When LiCu2TaTe4 (space group P-42m) (temperature: 600, bands: hse06, carriers: holes, doping: 19) is calculated with strained cells' levels (r2SCAN, without spin-orbit coupling), the deformation potential constant for holes is 1.5 eV.
When Pt1 Si1 Ti1 (space group F4̄3m) (temperature: 300, bands: hse06, carriers: holes, doping: 19) is calculated with strained cells' levels (r2SCAN, without spin-orbit coupling), the deformation potential constant for holes is 1.5 eV.